Simulation summary

We ran DFT (r2SCAN) on a Ga atom (bonded to 4 O; 3.56 Å from the defect) at an O vacancy (charge 0; the missing O was bonded to 2 Ga and 1 Zn; nearest metals Ga at 1.4 Å, Zn at 1.9 Å, Ga at 2.0 Å, Ga at 3.3 Å and Ga at 3.4 Å) in amorphous Ga-Zn oxide (Ga:Zn = 1:1) (remark: not checked against measurements; a learned potential made the glass; with the core hole its sign may differ) and found that its initial-state Ga 1s binding-energy shift (relative to its element's mean in the defect-free film) is -0.18 eV and its initial-state Ga 1s binding-energy shift (relative to the same atom without the defect) is -0.13 eV.

When a Ga atom (bonded to 4 O; 3.98 Å from the defect) at an O vacancy holding one H (charge +1; as H on metal; the missing O was bonded to 4 In; nearest metals In at 2.0 Å, In at 2.2 Å, In at 2.4 Å, In at 2.6 Å and In at 3.3 Å) in amorphous In-Ga oxide (In:Ga = 3:1) is calculated with DFT (r2SCAN) (remark: not checked against measurements; a learned potential made the glass; without the cell's charged background, about 0.2 eV higher per unit of positive charge; with the core hole its sign may differ), the initial-state Ga 1s binding-energy shift (relative to its element's mean in the defect-free film) is 0.10 eV and the initial-state Ga 1s binding-energy shift (relative to the same atom without the defect) is 0.14 eV.

We ran DFT (r2SCAN) on a Ga atom (bonded to 4 O; 2.84 Å from the defect) at interstitial H (charge +1; as a hydroxyl; nearest metals In at 2.5 Å, Zn at 2.5 Å, Zn at 2.5 Å, Ga at 2.8 Å and Zn at 3.1 Å) in non-crystalline InGaZnO4 (remark: not checked against measurements; a learned potential made the glass; without the cell's charged background, about 0.2 eV higher per unit of positive charge; with the core hole its sign may differ) and found that its initial-state Ga 1s binding-energy shift (relative to its element's mean in the defect-free film) is 0.25 eV and its initial-state Ga 1s binding-energy shift (relative to the same atom without the defect) is 0.11 eV.

We ran DFT (r2SCAN) on a Ga atom (bonded to 4 O and 1 H; to 5 O without the defect; 2.02 Å from the defect) at an O vacancy holding two H (charge +2; as one H on metal and a hydroxyl; the missing O was bonded to 3 Ga; nearest metals Ga at 1.8 Å, Ga at 2.1 Å, Ga at 2.1 Å, Ga at 3.1 Å and Ga at 3.6 Å) in amorphous In-Ga oxide (In:Ga = 1:5) (remark: not checked against measurements; a learned potential made the glass; without the cell's charged background, about 0.2 eV higher per unit of positive charge; with the core hole its sign may differ) and found that its initial-state Ga 1s binding-energy shift (relative to its element's mean in the defect-free film) is 0.49 eV and its initial-state Ga 1s binding-energy shift (relative to the same atom without the defect) is 0.35 eV.

We ran DFT (r2SCAN) on a Ga atom (bonded to 5 O; 3.86 Å from the defect) at interstitial H (charge -1; as H on metal; nearest metals Zn at 1.7 Å, Ga at 1.7 Å, Ga at 3.2 Å, Ga at 3.3 Å and Ga at 3.4 Å) in Ga-Zn-O in the amorphous phase (Ga:Zn at. ratio 2:1) (remark: not checked against measurements; a learned potential made the glass; usually not the lowest form at this charge; includes a lasting rearrangement of the glass; without the cell's charged background, about 0.2 eV higher per unit of positive charge; with the core hole its sign may differ) and found that its initial-state Ga 1s binding-energy shift (relative to its element's mean in the defect-free film) is 0.45 eV and its initial-state Ga 1s binding-energy shift (relative to the same atom without the defect) is 0.35 eV.

We ran DFT (r2SCAN) on a Ga atom (bonded to 5 O; 3.85 Å from the defect) at an O vacancy holding two H (charge 0; as two H on metals; the missing O was bonded to 4 In; nearest metals In at 2.1 Å, In at 2.2 Å, In at 2.4 Å, In at 2.6 Å and In at 3.8 Å) in amorphous indium gallium zinc oxide with an atomic ratio of In:Ga:Zn = 3:1:1 (remark: not checked against measurements; a learned potential made the glass; the structure isn't a minimum in HSE06; with the core hole its sign may differ) and found that its initial-state Ga 1s binding-energy shift (relative to its element's mean in the defect-free film) is -0.04 eV and its initial-state Ga 1s binding-energy shift (relative to the same atom without the defect) is -0.07 eV.

We ran DFT (r2SCAN) on a Ga atom (bonded to 4 O; 3.39 Å from the defect) at interstitial H (charge -1; as a hydroxyl; nearest metals Ga at 2.5 Å, In at 2.6 Å, In at 2.7 Å, In at 3.0 Å and In at 3.2 Å) in amorphous indium gallium zinc oxide with an atomic ratio of In:Ga:Zn = 2:3:1 (remark: not checked against measurements; a learned potential made the glass; it may ionize in a larger cell; metals trap two of the electrons, and in HSE06 such forms are almost never as stable as charge +1; without the cell's charged background, about 0.2 eV higher per unit of positive charge; with the core hole its sign may differ) and found that its initial-state Ga 1s binding-energy shift (relative to its element's mean in the defect-free film) is 0.05 eV and its initial-state Ga 1s binding-energy shift (relative to the same atom without the defect) is 0.09 eV.

When a Ga atom (with a share of the trapped electrons; neighbours O at 1.89, 1.92 and 2.00 Å; nearest metal In at 2.75 Å; 1.61 Å from the defect) at an O vacancy with one H 2.3 Å away (charge -1; as H on metal; the missing O was bonded to 1 In, 2 Ga and 1 Zn; the metals nearest to the vacant site are Ga at 1.6 Å, In at 1.7 Å, Ga at 2.5 Å, Zn at 2.6 Å and In at 3.7 Å) in amorphous indium gallium zinc oxide with an atomic ratio of In:Ga:Zn = 1:2:1 is calculated with DFT (r2SCAN) (remark: not checked against measurements; a learned potential made the glass; metals trap two of the electrons, and in HSE06 such forms are almost never as stable as charge +1; without the cell's charged background, about 0.2 eV higher per unit of positive charge; with the core hole its sign may differ), the initial-state Ga 1s binding-energy shift (relative to its element's mean in the defect-free film) is -0.33 eV and the initial-state Ga 1s binding-energy shift (relative to the same atom without the defect) is -0.06 eV.

When a Ga atom (bonded to 5 O; 3.75 Å from the defect) at an O vacancy (charge 0; the missing O was bonded to 2 Ga and 1 Zn; nearest metals Zn at 1.3 Å, Ga at 1.5 Å, Ga at 2.9 Å, Ga at 3.2 Å and Ga at 3.3 Å) in amorphous indium gallium zinc oxide with an atomic ratio of In:Ga:Zn = 1:4:1 is calculated with DFT (r2SCAN) (remark: not checked against measurements; a learned potential made the glass; with the core hole its sign may differ), the initial-state Ga 1s binding-energy shift (relative to its element's mean in the defect-free film) is -0.26 eV and the initial-state Ga 1s binding-energy shift (relative to the same atom without the defect) is -0.06 eV.

We ran DFT (r2SCAN) on a Ga atom (bonded to 4 O; 3.77 Å from the defect) at interstitial H (charge +1; as a hydroxyl; nearest metals Zn at 2.4 Å, Zn at 2.5 Å, Zn at 2.6 Å, Zn at 3.2 Å and Zn at 3.2 Å) in Ga-Zn-O in the amorphous phase (Ga:Zn at. ratio 1:2) (remark: not checked against measurements; a learned potential made the glass; without the cell's charged background, about 0.2 eV higher per unit of positive charge; with the core hole its sign may differ) and found that its initial-state Ga 1s binding-energy shift (relative to its element's mean in the defect-free film) is -0.52 eV and its initial-state Ga 1s binding-energy shift (relative to the same atom without the defect) is -0.20 eV.

We ran DFT (r2SCAN) on a Ga atom (bonded to 4 O; 3.56 Å from the defect) at interstitial H (charge +1; as a hydroxyl; nearest metals Zn at 2.3 Å, In at 2.6 Å, Ga at 2.8 Å, Zn at 2.9 Å and Ga at 2.9 Å) in amorphous indium gallium zinc oxide with an atomic ratio of In:Ga:Zn = 1:3:2 (remark: not checked against measurements; a learned potential made the glass; includes a lasting rearrangement of the glass; without the cell's charged background, about 0.2 eV higher per unit of positive charge; with the core hole its sign may differ) and found that its initial-state Ga 1s binding-energy shift (relative to its element's mean in the defect-free film) is -0.23 eV and its initial-state Ga 1s binding-energy shift (relative to the same atom without the defect) is -0.14 eV.

When a Ga atom (bonded to 5 O; 4.00 Å from the defect) at an O vacancy (charge +2; the missing O was bonded to 2 In and 1 Ga; nearest metals In at 2.2 Å, In at 2.2 Å, Ga at 2.9 Å, In at 3.1 Å and Ga at 3.2 Å) in In-Ga-O in the amorphous phase (In:Ga at. ratio 2:1) is calculated with DFT (r2SCAN) (remark: not checked against measurements; a learned potential made the glass; without the cell's charged background, about 0.2 eV higher per unit of positive charge; with the core hole its sign may differ), the initial-state Ga 1s binding-energy shift (relative to its element's mean in the defect-free film) is -0.01 eV and the initial-state Ga 1s binding-energy shift (relative to the same atom without the defect) is 0.34 eV.

When a Ga atom (bonded to 5 O; to 4 O without the defect; 3.81 Å from the defect) at an O vacancy (charge +2; the missing O was bonded to 1 Ga and 2 Zn; nearest metals Zn at 1.8 Å, Zn at 1.8 Å, Ga at 2.9 Å, Zn at 3.1 Å and Zn at 3.5 Å) in Ga-Zn-O in the amorphous phase (Ga:Zn at. ratio 1:5) is calculated with DFT (r2SCAN) (remark: not checked against measurements; a learned potential made the glass; without the cell's charged background, about 0.2 eV higher per unit of positive charge; with the core hole its sign may differ), the initial-state Ga 1s binding-energy shift (relative to its element's mean in the defect-free film) is 0.41 eV and the initial-state Ga 1s binding-energy shift (relative to the same atom without the defect) is 0.32 eV.

When a Ga atom (bonded to 5 O; 3.47 Å from the defect) at an O vacancy holding one H (charge -1; as H on metal; the missing O was bonded to 2 In and 2 Ga; nearest metals Ga at 2.3 Å, In at 2.3 Å, Ga at 2.5 Å, In at 2.7 Å and Ga at 2.8 Å) in In-Ga-O in the amorphous phase (In:Ga at. ratio 1:1) is calculated with DFT (r2SCAN) (remark: not checked against measurements; a learned potential made the glass; it may ionize in a larger cell; metals trap two of the electrons, and in HSE06 such forms are almost never as stable as charge +1; without the cell's charged background, about 0.2 eV higher per unit of positive charge; with the core hole its sign may differ), the initial-state Ga 1s binding-energy shift (relative to its element's mean in the defect-free film) is 0.34 eV and the initial-state Ga 1s binding-energy shift (relative to the same atom without the defect) is 0.09 eV.

When a Ga atom (bonded to 5 O; 2.81 Å from the defect) at an O vacancy holding one H (charge -1; as H on metal; the missing O was bonded to 3 Ga; nearest metals Ga at 1.4 Å, Ga at 1.7 Å, Ga at 2.1 Å, Ga at 3.1 Å and Ga at 3.5 Å) in non-crystalline Ga2O3 is calculated with DFT (r2SCAN) (remark: not checked against measurements; a learned potential made the glass; metals trap two of the electrons; without the cell's charged background, about 0.2 eV higher per unit of positive charge; with the core hole its sign may differ), the initial-state Ga 1s binding-energy shift (relative to its element's mean in the defect-free film) is -0.37 eV and the initial-state Ga 1s binding-energy shift (relative to the same atom without the defect) is -0.23 eV.

We ran DFT (r2SCAN) on a Ga atom (bonded to 5 O; 3.95 Å from the defect) at an O vacancy with one H 2.2 Å away (charge -1; as H on metal; the missing O was bonded to 2 Ga and 1 Zn; the metals nearest to the vacant site are Ga at 1.6 Å, Ga at 1.7 Å, Zn at 2.4 Å, Ga at 3.0 Å and Ga at 3.1 Å) in Ga-Zn-O in the amorphous phase (Ga:Zn at. ratio 5:1) (remark: not checked against measurements; a learned potential made the glass; metals trap two of the electrons; without the cell's charged background, about 0.2 eV higher per unit of positive charge; with the core hole its sign may differ) and found that its initial-state Ga 1s binding-energy shift (relative to its element's mean in the defect-free film) is -0.40 eV and its initial-state Ga 1s binding-energy shift (relative to the same atom without the defect) is 0.01 eV.

We ran DFT (r2SCAN) on a Ga atom (bonded to 5 O; 3.50 Å from the defect) at interstitial H (charge -1; as H on metal; nearest metals Ga at 1.7 Å, In at 1.9 Å, In at 2.4 Å, Ga at 2.9 Å and Ga at 3.4 Å) in In-Ga-O in the amorphous phase (In:Ga at. ratio 1:2) (remark: not checked against measurements; a learned potential made the glass; usually not the lowest form at this charge; without the cell's charged background, about 0.2 eV higher per unit of positive charge; with the core hole its sign may differ) and found that its initial-state Ga 1s binding-energy shift (relative to its element's mean in the defect-free film) is -0.14 eV and its initial-state Ga 1s binding-energy shift (relative to the same atom without the defect) is -0.15 eV.

When a Ga atom (bonded to 4 O; 3.57 Å from the defect) at an O vacancy holding one H (charge +1; as H on metal; the missing O was bonded to 2 In and 1 Zn; nearest metals In at 2.0 Å, Zn at 2.1 Å, In at 2.1 Å, Zn at 2.9 Å and Ga at 3.6 Å) in amorphous In-Ga-Zn oxide (In:Ga:Zn = 2:1:2) is calculated with DFT (r2SCAN) (remark: not checked against measurements; a learned potential made the glass; without the cell's charged background, about 0.2 eV higher per unit of positive charge; with the core hole its sign may differ), the initial-state Ga 1s binding-energy shift (relative to its element's mean in the defect-free film) is 0.26 eV and the initial-state Ga 1s binding-energy shift (relative to the same atom without the defect) is 0.09 eV.